reduced-density amorphous SiO2, one CH4 molecule
functional: PBE0-D3(BJ) on r²SCAN+rVV10 geometries
remark: not checked against measurements; the glass is a bond-switching model
E_sol (most stable site, vs. free gas, < 0 if bound, median of 5 cells): -0.32 eV